Relaxed structures from a DFT study of these cases:
- an O vacancy with added 2 H near the interface of orthorhombic HfO2(100) on amorphous SiO2
- an O vacancy near the interface of orthorhombic HfO2(100) on amorphous SiO2

They can include metastable forms and reference structures, such as a clean host or a free molecule. Learned potentials proposed many of the starting structures, and made any amorphous part.

A periodic cell (Hf50O173Si37, charge -2), relaxed in r2SCAN:
260
Lattice="11.2608 0 0 0.0512 11.2991 0 0 0 25.829" pbc="T T T"
O 9.633 7.986 0.006
O 11.18 10.217 0.004
O 6.718 1.072 0.083
O 2.866 6.033 0.138
O 4.918 7.653 0.231
O 9.278 1.9 0.267
O 0.337 6.777 0.312
O 7.221 8.855 0.275
O 4.861 4.156 0.372
O 2.454 10.941 0.407
Hf 9.067 4.12 0.938
Hf 2.394 1.847 0.951
Hf 1.089 4.973 0.971
Hf 11.244 8.585 1.188
Hf 3.541 9.328 1.154
Hf 5.867 2.795 1.314
Hf 4.604 5.867 1.284
Hf 6.802 10.712 1.254
Hf 10.422 0.607 1.423
Hf 8.183 7.385 1.406
O 8.753 10.695 1.718
O 4.222 1.596 1.763
O 10.86 3.685 1.815
O 6.542 6.185 1.847
O 1.842 8.416 1.888
O 0.944 1.082 2.436
O 7.654 3.317 2.375
O 1.999 3.386 2.408
O 5.327 10.041 2.409
O 9.885 7.897 2.549
O 3.165 5.555 2.616
O 8.843 5.586 2.551
O 6.455 1.019 2.672
O 4.131 7.873 2.674
O 10.987 10.189 2.658
O 0.695 6.101 2.929
O 5.265 4.009 2.976
O 7.474 8.597 3.005
O 3.019 10.653 3.004
O 9.753 1.613 3.079
Hf 4.608 0.507 3.612
Hf 0.243 2.832 3.605
Hf 7.016 5.095 3.627
Hf 2.393 7.285 3.624
Hf 9.232 9.645 3.72
Hf 7.908 1.796 3.995
Hf 3.399 4.05 3.991
Hf 10.241 6.273 4.019
Hf 5.627 8.541 3.99
Hf 1.258 10.821 3.982
O 3.455 1.949 4.413
O 10.261 4.206 4.474
O 5.776 6.473 4.457
O 1.235 8.734 4.491
O 8.03 11.036 4.485
O 0.483 1.269 4.998
O 7.239 3.541 5.002
O 9.501 8.064 5.045
O 5.012 10.301 5.017
O 2.713 5.787 5.081
O 6.113 1.278 5.234
O 1.642 3.527 5.162
O 8.402 5.797 5.184
O 10.667 10.312 5.225
O 3.923 8.023 5.287
O 9.096 1.989 5.708
O 4.624 4.234 5.682
O 0.148 6.495 5.705
O 6.889 8.768 5.691
O 2.433 11.014 5.709
Hf 2.275 1.785 6.258
Hf 9.028 4.055 6.271
Hf 4.517 6.292 6.288
Hf 0.052 8.587 6.278
Hf 6.776 10.844 6.281
Hf 10.289 0.594 6.593
Hf 5.802 2.838 6.626
Hf 1.338 5.093 6.637
Hf 8.055 7.387 6.61
Hf 3.601 9.612 6.66
O 4.09 1.692 7.116
O 10.867 3.927 7.096
O 6.353 6.198 7.102
O 1.881 8.458 7.125
O 8.618 10.706 7.098
O 0.818 1.104 7.575
O 7.575 3.395 7.643
O 3.107 5.63 7.648
O 9.84 7.903 7.621
O 5.376 10.153 7.647
O 1.964 3.356 7.825
O 8.723 5.637 7.793
O 10.976 10.151 7.805
O 6.446 1.128 7.854
O 4.196 7.934 7.963
O 9.696 1.682 8.314
O 0.739 6.211 8.326
O 5.207 3.92 8.366
O 7.449 8.438 8.375
O 3.023 10.739 8.359
Hf 0.157 2.831 8.863
Hf 6.874 5.191 8.893
Hf 2.439 7.327 8.92
Hf 9.139 9.669 8.885
Hf 4.688 0.602 8.962
Hf 10.138 6.385 9.181
Hf 1.187 10.8 9.175
Hf 7.864 1.831 9.273
Hf 3.424 3.914 9.34
Hf 5.642 8.612 9.398
O 10.313 4.335 9.735
O 5.616 6.52 9.747
O 1.197 8.714 9.661
O 3.424 1.895 9.832
O 7.981 11.077 9.752
O 0.483 1.224 10.126
O 2.715 5.734 10.242
O 9.526 8.097 10.218
O 7.236 3.641 10.269
O 8.344 5.917 10.322
O 10.601 10.343 10.35
O 5.049 10.395 10.267
O 1.526 3.469 10.424
O 6.13 1.427 10.553
O 3.914 8.117 10.818
O 9.155 2.131 10.905
O 0.035 6.513 11.027
O 4.577 4.194 11.062
O 6.922 8.84 11.066
O 2.153 10.83 11.066
Hf 8.956 4.172 11.358
Hf 0.054 8.638 11.424
Hf 4.397 6.248 11.6
Hf 6.766 10.904 11.632
Hf 10.246 0.567 11.679
Hf 1.995 1.601 11.687
Hf 1.142 4.989 11.692
Hf 8.124 7.412 11.893
Hf 5.985 3.002 12.098
O 6.402 5.998 12.122
Hf 3.232 9.644 12.291
O 10.771 3.85 12.38
O 1.706 8.396 12.365
O 8.495 11.185 12.424
O 8.915 5.694 12.847
O 2.56 5.956 12.762
O 2.175 3.262 12.933
O 9.777 8.212 12.864
O 3.372 0.663 12.991
O 6.007 1.165 13.035
O 7.745 3.54 12.984
O 10.921 10.353 12.984
O 5.211 10.182 13.098
O 4.703 3.376 13.595
O 4.667 6.851 13.601
Si 6.23 6.518 13.721
O 7.244 7.76 13.686
Si 4.786 0.349 13.757
Si 10.669 4.093 14.026
O 0.532 5.383 14.028
Si 10.219 9.305 14.001
Si 3.215 3.418 14.185
Si 8.414 4.864 14.22
Si 2.083 5.954 14.346
O 2.784 9.661 14.299
O 6.81 5.271 14.587
O 0.116 2.796 14.697
O 0.197 8.738 14.855
O 2.912 4.775 15.034
O 9.08 9.576 15.128
Si 1.779 8.829 15.212
O 2.176 7.246 15.268
O 4.849 0.629 15.381
O 2.954 2.3 15.35
O 8.942 5.783 15.544
O 0.637 0.466 15.928
Si 0.027 1.948 16.046
Si 4.194 1.845 16.268
O 9.702 1.778 16.416
O 5.156 3.162 16.463
Si 9.217 9.181 16.703
O 1.695 9.487 16.732
Si 9.612 6.109 16.933
O 9.803 7.706 17.017
O 10.961 5.206 17.149
Si 0.634 10.647 17.11
O 0.743 2.806 17.227
O 7.632 3.175 17.183
O 10.349 10.164 17.338
O 7.738 9.333 17.417
Si 6.154 3.633 17.639
Si 8.847 2.258 17.694
O 3.763 1.462 17.806
Si 11.203 3.902 18.097
O 6.215 5.203 18.088
O 8.775 5.652 18.235
O 0.94 0.132 18.496
O 8.225 1.002 18.495
O 9.849 3.148 18.616
Si 7.054 9.028 18.871
O 5.687 2.803 18.961
Si 7.398 5.897 18.993
O 7.304 7.482 19.224
O 5.44 9.14 19.175
Si 4.351 1.933 19.256
O 0.798 4.311 19.382
O 1.335 6.918 19.677
Si 8.484 0.206 19.874
O 7.769 10.08 19.885
Si 0.382 10.989 19.923
O 0.565 9.395 19.951
O 10.044 0.007 20.096
O 4.784 0.625 20.086
O 3.384 2.752 20.3
O 7.492 5.203 20.445
Si 1.231 5.464 20.387
O 3.076 8.794 20.441
Si 1.54 8.279 20.534
Si 4.687 8.857 20.602
O 2.693 5.164 20.974
O 1.063 0.449 21.127
O 7.992 1.121 21.094
O 5.141 4.404 21.192
O 5.202 7.501 21.328
Si 3.631 3.943 21.408
O 0.206 5.558 21.64
Si 4.744 0.274 21.669
Si 6.622 4.717 21.705
O 5.09 9.996 21.686
O 0.994 8.012 22.045
O 3.327 0.553 22.332
O 7.291 3.382 22.295
Si 7.298 1.778 22.362
Si 1.749 0.704 22.546
O 5.811 1.163 22.491
Si 0.433 6.676 22.8
O 6.497 5.854 22.852
Si 5.448 7.091 22.882
O 3.43 3.669 23
O 1.416 2.178 23.129
O 4.065 6.744 23.617
O 1.318 10.906 23.646
O 8.143 1.434 23.706
O 10.332 6.783 23.653
O 6.139 8.295 23.735
O 1.608 6.287 23.815
Si 2.544 2.875 24.116
Si 2.81 7.006 24.649
O 3.328 1.749 24.944
Si 7.921 1.922 25.215
Si 10.137 6.44 25.248
O 2.638 8.526 25.156
Si 1.171 11.068 25.233
Si 5.838 8.704 25.254
O 1.888 3.6 25.466
O 10.636 4.795 25.489
O 7.421 3.42 25.567
O 5.171 10.127 25.642
O 0.59 1.237 25.734
O 8.589 5.892 25.784

A periodic cell (H2Hf50O173Si37, charge +4), relaxed in r2SCAN:
262
Lattice="11.2608 0 0 0.0512 11.2991 0 0 0 25.829" pbc="T T T"
O 11.114 10.232 0.018
O 6.667 1.069 0.113
O 2.829 6.011 0.079
O 4.909 7.655 0.194
O 9.23 1.874 0.267
O 0.301 6.745 0.265
O 7.206 8.845 0.265
O 4.817 4.113 0.401
O 2.406 10.905 0.362
Hf 2.388 1.82 0.894
Hf 9.045 4.083 0.882
Hf 1.058 4.933 0.854
Hf 3.505 9.261 0.988
Hf 11.202 8.557 1.126
Hf 4.571 5.867 1.195
Hf 6.758 10.684 1.214
Hf 5.856 2.762 1.303
Hf 8.157 7.358 1.345
Hf 10.392 0.594 1.397
O 8.713 10.689 1.748
O 4.192 1.579 1.786
O 10.835 3.675 1.811
O 6.506 6.158 1.835
O 1.81 8.403 1.838
O 7.642 3.303 2.384
O 1.992 3.372 2.409
O 5.283 10.056 2.387
O 0.903 1.077 2.458
O 8.823 5.563 2.542
O 9.846 7.889 2.506
O 3.192 5.558 2.594
O 4.111 7.884 2.628
O 6.446 1 2.708
O 10.964 10.17 2.658
O 0.683 6.103 2.919
O 5.265 3.941 3.031
O 7.441 8.589 2.997
O 9.737 1.599 3.114
O 2.971 10.671 3.059
Hf 0.23 2.819 3.549
Hf 2.356 7.284 3.526
Hf 4.555 0.499 3.562
Hf 6.991 5.073 3.564
Hf 9.184 9.652 3.644
Hf 3.384 4.035 3.922
Hf 10.218 6.271 3.939
Hf 5.583 8.557 3.912
Hf 7.891 1.788 3.966
Hf 1.214 10.83 3.951
O 3.435 1.935 4.477
O 10.264 4.202 4.5
O 5.767 6.477 4.455
O 1.202 8.729 4.473
O 8.03 11.034 4.535
O 7.251 3.54 5.028
O 9.493 8.065 5.008
O 5.001 10.31 5.02
O 0.464 1.285 5.074
O 2.703 5.787 5.051
O 1.628 3.524 5.177
O 8.38 5.803 5.174
O 6.111 1.283 5.297
O 3.918 8.037 5.279
O 10.613 10.339 5.261
O 4.622 4.23 5.688
O 0.102 6.486 5.708
O 6.879 8.791 5.692
O 9.08 1.989 5.784
O 2.383 11.028 5.764
Hf 2.255 1.786 6.222
Hf 9.047 4.055 6.195
Hf 4.545 6.274 6.167
Hf 11.277 8.589 6.181
Hf 6.797 10.838 6.23
Hf 1.312 5.087 6.537
Hf 8.044 7.395 6.507
Hf 10.298 0.617 6.602
Hf 5.822 2.867 6.575
Hf 3.599 9.629 6.575
O 6.344 6.241 7.114
O 1.858 8.465 7.058
O 4.077 1.76 7.176
O 10.855 3.912 7.152
O 8.6 10.795 7.218
O 3.1 5.629 7.619
O 9.799 7.943 7.605
O 5.342 10.213 7.644
O 0.804 1.153 7.732
O 7.592 3.425 7.688
O 8.705 5.661 7.784
O 10.992 10.16 7.848
O 6.476 1.143 7.941
O 1.956 3.384 7.876
O 4.183 7.988 7.987
O 0.696 6.209 8.312
O 5.239 3.97 8.379
O 7.452 8.558 8.373
O 3 10.781 8.387
O 9.72 1.702 8.499
Hf 2.365 7.37 8.704
Hf 4.659 0.646 8.838
Hf 6.919 5.205 8.832
Hf 9.172 9.658 8.832
Hf 0.144 2.912 8.894
Hf 10.087 6.37 9.1
Hf 3.406 4.09 9.198
Hf 1.172 10.884 9.178
Hf 7.838 1.976 9.255
Hf 5.647 8.693 9.294
O 10.202 4.333 9.737
O 5.722 6.609 9.714
O 1.319 8.794 9.652
O 3.452 1.962 9.924
O 8.301 11.217 10.119
O 2.793 5.91 10.205
O 9.557 8.079 10.185
O 5.096 10.482 10.227
O 7.266 3.739 10.357
O 8.32 5.988 10.414
O 10.692 10.301 10.416
O 0.399 1.371 10.486
O 1.657 3.656 10.524
O 6.128 1.484 10.562
O 4.629 4.246 10.992
O 0.043 6.471 11
O 4.112 8.262 10.983
O 6.982 8.964 11.034
O 8.987 2.221 11.119
O 2.177 11.004 11.079
Hf 4.55 6.317 11.338
Hf 0.134 8.487 11.275
Hf 9.054 4.29 11.437
Hf 9.817 0.502 11.451
Hf 2.241 1.761 11.459
Hf 6.554 10.96 11.582
Hf 1.394 5.287 11.799
Hf 8.146 7.575 11.899
Hf 5.997 3.053 12.044
Hf 3.221 9.711 12.233
O 10.911 3.756 12.273
O 1.722 8.405 12.332
O 6.253 6.332 12.402
O 9.823 8.686 12.699
O 8.336 11.133 12.709
O 3.057 6.102 12.82
O 3.435 0.932 12.898
O 8.919 5.82 12.944
O 6.048 1.232 13.064
O 5.141 10.311 13.053
O 2.017 3.325 13.171
O 7.688 3.73 13.154
O 10.796 11.006 13.332
O 4.645 3.418 13.478
H 8.19 0 13.658
Si 0.396 3.779 13.714
O 7.308 8.104 13.705
Si 4.752 0.486 13.771
O 0.714 5.334 13.818
H 0.06 0.133 14.006
Si 6.257 6.937 13.968
Si 10.239 9.521 14.034
Si 8.163 4.984 14.162
O 2.75 9.866 14.194
Si 3.302 3.556 14.322
Si 3.279 6.442 14.443
O 4.735 7.201 14.403
O 11.175 2.542 14.574
O 0.286 8.917 14.679
O 6.876 5.71 14.823
O 3.25 4.973 15.091
O 9.069 9.706 15.106
O 2.316 7.434 15.216
Si 1.843 8.978 15.185
O 4.726 0.673 15.375
O 2.909 2.424 15.395
O 9.209 4.831 15.374
O 0.366 0.337 15.869
Si 11.099 1.862 16.061
O 9.499 7.375 16.291
O 9.536 1.751 16.405
Si 4.096 1.852 16.358
O 5.106 3.12 16.5
Si 9.117 8.939 16.582
Si 9.554 5.799 16.692
O 1.72 9.58 16.691
O 0.658 2.788 17.08
Si 0.483 10.534 17.127
O 10.972 5.215 17.191
O 7.528 3.06 17.321
O 7.69 9.097 17.334
O 10.352 9.703 17.312
O 3.601 1.435 17.837
Si 8.795 2.204 17.782
Si 6.058 3.536 17.754
O 8.578 5.552 17.921
Si 11.213 3.868 18.083
O 6.078 5.109 18.15
O 0.617 0.177 18.424
O 8.347 0.879 18.557
O 9.852 3.132 18.594
Si 7.032 8.872 18.84
Si 7.357 5.781 18.941
O 5.577 2.645 19.008
O 5.426 8.979 19.121
O 7.356 7.352 19.231
Si 4.217 1.826 19.324
O 0.885 4.215 19.32
O 1.344 6.84 19.607
O 0.734 9.374 19.77
O 7.742 9.948 19.802
Si 8.484 0.041 19.933
Si 0.344 10.918 19.929
O 4.594 0.468 20.077
Si 1.26 5.395 20.34
O 10.059 11.035 20.269
O 3.318 2.678 20.381
O 7.549 5.04 20.358
Si 1.564 8.2 20.463
O 3.112 8.656 20.468
Si 4.716 8.735 20.583
O 2.711 5.133 20.967
O 1.092 0.423 21.055
O 7.938 0.954 21.117
O 5.161 4.338 21.147
O 5.258 7.385 21.296
Si 3.647 3.916 21.413
Si 6.659 4.616 21.647
O 0.199 5.489 21.567
Si 4.693 0.135 21.668
O 5.149 9.882 21.65
O 0.902 7.982 21.939
Si 7.238 1.674 22.342
O 7.295 3.272 22.251
O 3.296 0.333 22.407
O 5.732 1.104 22.439
Si 1.731 0.628 22.509
Si 0.39 6.634 22.704
O 6.551 5.751 22.804
Si 5.503 6.986 22.842
O 3.468 3.665 23.016
O 1.464 2.118 23.094
O 4.108 6.673 23.601
O 10.304 6.722 23.593
O 1.187 10.883 23.617
O 8.059 1.341 23.715
O 1.584 6.279 23.728
O 6.191 8.195 23.708
Si 2.571 2.834 24.07
Si 2.803 6.951 24.547
O 3.349 1.733 24.953
O 2.639 8.476 25.087
Si 7.872 1.889 25.192
Si 10.105 6.408 25.178
Si 5.853 8.677 25.183
Si 1.102 11.064 25.196
O 1.874 3.557 25.426
O 10.604 4.751 25.447
O 7.384 3.393 25.567
O 5.172 10.098 25.58
O 0.561 1.233 25.746
O 8.566 5.862 25.765
O 9.602 7.957 25.783

A periodic cell (H2Hf50O173Si37, charge +4), relaxed in r2SCAN:
262
Lattice="11.2608 0 0 0.0512 11.2991 0 0 0 25.829" pbc="T T T"
O 11.13 10.255 0.03
O 6.69 1.089 0.117
O 2.851 6.025 0.094
O 4.93 7.669 0.187
O 9.25 1.897 0.28
O 0.319 6.762 0.285
O 7.227 8.861 0.262
O 4.834 4.13 0.416
O 2.426 10.92 0.373
Hf 2.412 1.845 0.9
Hf 9.065 4.107 0.896
Hf 1.079 4.948 0.857
Hf 3.524 9.268 0.975
Hf 11.226 8.579 1.135
Hf 4.594 5.888 1.202
Hf 6.778 10.701 1.214
Hf 5.884 2.783 1.314
Hf 10.415 0.619 1.412
Hf 8.181 7.382 1.352
O 4.213 1.605 1.796
O 10.852 3.706 1.835
O 6.529 6.18 1.843
O 8.737 10.71 1.754
O 1.831 8.43 1.858
O 7.667 3.331 2.401
O 2.014 3.404 2.413
O 5.305 10.088 2.392
O 0.923 1.11 2.486
O 9.868 7.916 2.52
O 3.227 5.59 2.616
O 8.845 5.592 2.558
O 4.14 7.912 2.622
O 6.471 1.03 2.708
O 10.998 10.191 2.663
O 0.709 6.134 2.945
O 5.291 3.959 3.047
O 7.46 8.614 2.996
O 9.76 1.623 3.135
O 2.993 10.705 3.085
Hf 2.39 7.314 3.537
Hf 4.578 0.533 3.566
Hf 0.252 2.852 3.566
Hf 7.008 5.104 3.575
Hf 9.209 9.684 3.644
Hf 3.408 4.061 3.937
Hf 5.611 8.58 3.912
Hf 7.909 1.817 3.977
Hf 10.242 6.295 3.954
Hf 1.238 10.866 3.971
O 3.453 1.961 4.498
O 10.288 4.233 4.531
O 5.779 6.506 4.462
O 1.249 8.764 4.52
O 8.043 11.061 4.527
O 7.272 3.575 5.046
O 9.514 8.095 5.027
O 5.027 10.334 5.02
O 0.482 1.322 5.122
O 2.723 5.813 5.065
O 1.648 3.55 5.18
O 8.398 5.835 5.187
O 10.619 10.382 5.23
O 6.123 1.317 5.295
O 3.908 8.059 5.271
O 4.638 4.26 5.701
O 0.14 6.528 5.725
O 6.9 8.809 5.694
O 9.089 2.019 5.808
O 2.404 11.062 5.788
Hf 2.286 1.813 6.246
Hf 9.038 4.097 6.214
Hf 4.562 6.309 6.186
Hf 11.282 8.624 6.173
Hf 6.816 10.87 6.222
Hf 1.341 5.116 6.539
Hf 8.063 7.417 6.537
Hf 10.316 0.65 6.608
Hf 5.84 2.898 6.592
Hf 3.663 9.661 6.567
O 6.373 6.247 7.113
O 4.107 1.783 7.193
O 10.869 3.922 7.165
O 1.835 8.697 7.225
O 8.599 10.849 7.214
O 3.102 5.659 7.622
O 9.822 7.954 7.643
O 7.613 3.447 7.71
O 5.412 10.219 7.653
O 10.94 10.151 7.722
O 0.831 1.129 7.84
O 1.973 3.396 7.849
O 8.749 5.683 7.814
O 6.508 1.176 7.936
O 4.199 7.979 7.928
O 0.715 6.216 8.323
O 3.132 10.792 8.349
O 5.246 3.993 8.38
O 7.463 8.55 8.379
O 9.753 1.724 8.564
Hf 0.138 2.97 8.844
Hf 6.94 5.228 8.839
Hf 2.407 7.348 8.763
Hf 9.163 9.691 8.809
Hf 4.721 0.68 8.861
Hf 1.278 10.556 8.925
Hf 3.417 4.059 9.219
Hf 10.118 6.446 9.178
Hf 7.849 1.976 9.293
Hf 5.641 8.689 9.293
O 5.699 6.604 9.711
O 1.198 8.663 9.687
O 10.209 4.35 9.787
O 3.478 1.983 9.923
O 8.232 11.175 10.12
O 2.766 5.865 10.206
O 9.523 8.19 10.249
O 5.042 10.472 10.241
O 10.73 10.469 10.221
O 7.24 3.746 10.355
O 8.319 6.008 10.416
O 6.109 1.468 10.543
O 1.622 3.619 10.502
O 3.989 8.241 10.84
O 2.082 11.049 10.899
O 4.625 4.259 10.998
O 11.273 6.571 11.044
O 6.897 8.914 11.05
O 0.193 1.631 11.172
O 8.882 2.181 11.221
Hf 4.516 6.319 11.339
Hf 8.981 4.278 11.45
Hf 11.286 8.719 11.398
Hf 9.734 0.389 11.518
Hf 2.274 1.706 11.477
H 11.16 2.527 11.565
Hf 6.519 10.917 11.585
Hf 1.314 5.328 11.775
Hf 8.108 7.543 11.942
Hf 5.969 3.015 12.051
Hf 3.168 9.751 12.174
O 10.873 3.8 12.28
O 1.707 8.457 12.272
O 6.202 6.31 12.415
O 2.997 6.118 12.799
O 8.253 10.989 12.752
O 3.386 0.777 12.874
O 8.826 5.744 12.947
O 9.798 8.298 12.856
O 10.817 10.512 12.88
O 5.973 1.179 13.039
O 5.123 10.231 13.047
O 1.966 3.276 13.181
O 7.607 3.677 13.189
O 4.564 3.324 13.431
Si 0.381 3.78 13.736
O 7.249 8.077 13.739
H 8.229 10.864 13.718
Si 4.724 0.391 13.78
O 0.699 5.334 13.813
Si 6.206 6.906 13.988
Si 10.287 9.399 13.99
Si 8.09 4.932 14.189
O 2.784 9.794 14.162
Si 3.253 3.51 14.315
Si 3.231 6.418 14.433
O 4.685 7.172 14.399
O 11.095 2.567 14.573
O 0.305 8.849 14.731
O 6.805 5.667 14.84
O 3.227 4.935 15.056
O 9.117 9.716 15.057
Si 1.861 8.958 15.19
O 2.307 7.4 15.254
O 4.693 0.625 15.373
O 2.882 2.38 15.395
O 9.164 4.824 15.377
O 0.371 0.327 15.876
Si 11.07 1.825 16.035
O 9.479 7.381 16.27
O 9.51 1.707 16.403
Si 4.077 1.818 16.354
O 5.084 3.092 16.471
Si 9.138 8.961 16.551
Si 9.538 5.808 16.675
O 1.763 9.592 16.685
O 0.62 2.775 17.055
Si 0.51 10.536 17.11
O 10.957 5.213 17.16
O 7.51 3.064 17.276
O 7.707 9.133 17.307
O 10.375 9.697 17.299
Si 6.042 3.537 17.717
O 3.604 1.411 17.841
Si 8.768 2.201 17.759
O 8.572 5.557 17.913
Si 11.187 3.862 18.052
O 6.063 5.113 18.106
O 0.669 0.143 18.432
O 8.282 0.905 18.564
O 9.821 3.136 18.568
Si 7.042 8.894 18.81
Si 7.334 5.789 18.907
O 5.564 2.667 18.987
O 5.438 9.023 19.11
O 7.326 7.361 19.181
Si 4.222 1.829 19.319
O 0.849 4.222 19.3
O 1.33 6.844 19.608
O 0.68 9.359 19.833
O 7.774 9.939 19.791
Si 8.475 0.056 19.924
Si 0.346 10.92 19.929
O 4.632 0.492 20.092
O 10.063 11.107 20.238
O 7.521 5.056 20.331
Si 1.237 5.393 20.324
O 3.309 2.674 20.371
O 3.113 8.677 20.423
Si 1.57 8.2 20.468
Si 4.717 8.76 20.562
O 2.689 5.125 20.95
O 1.094 0.419 21.064
O 7.921 0.934 21.133
O 5.143 4.348 21.133
O 5.251 7.407 21.282
Si 3.633 3.917 21.398
Si 6.644 4.626 21.623
O 0.195 5.488 21.572
Si 4.704 0.15 21.681
O 5.137 9.892 21.654
O 0.972 7.958 21.969
O 7.283 3.282 22.226
Si 7.239 1.685 22.347
O 3.303 0.359 22.41
Si 1.735 0.637 22.512
O 5.739 1.103 22.478
Si 0.416 6.62 22.714
O 6.543 5.762 22.783
Si 5.503 7.004 22.826
O 3.464 3.672 23.006
O 1.461 2.123 23.106
O 4.11 6.693 23.594
O 10.33 6.736 23.605
O 1.205 10.894 23.632
O 8.081 1.384 23.718
O 6.203 8.204 23.7
O 1.593 6.245 23.757
Si 2.575 2.844 24.068
Si 2.813 6.951 24.55
O 3.359 1.751 24.958
O 2.642 8.477 25.095
Si 7.894 1.914 25.199
Si 10.129 6.427 25.188
Si 5.875 8.689 25.176
Si 1.121 11.083 25.207
O 1.888 3.573 25.429
O 10.624 4.766 25.46
O 7.404 3.416 25.585
O 5.191 10.11 25.579
O 0.583 1.252 25.767
O 8.588 5.884 25.777
O 9.626 7.977 25.792
